| Compound | Space group | Functional | Result |
|---|---|---|---|
| Na$_{3}$Li$_{3}$Cr$_{2}$F$_{12}$ | #230 | HSE06 | computed minimum direct energy gap 6.02 eV |
| jokokuite (MnSO$_{4}$·5H$_{2}$O) | - | HSE06 | computed minimum direct energy gap 5.19 eV |
| Rb$_{2}$BaP$_{4}$O$_{12}$ | #82 | HSE06 | computed minimum direct energy gap 7.41 eV; computed electronic band gap E$_{g}$ with SOC included 7.40 eV |
| TlBaTeBr | #166 | HSE06 | computed minimum direct energy gap 2.38 eV; computed electronic band gap E$_{g}$ with SOC included 1.98 eV; computed minimum direct band gap with spin-orbit coupling 2.01 eV |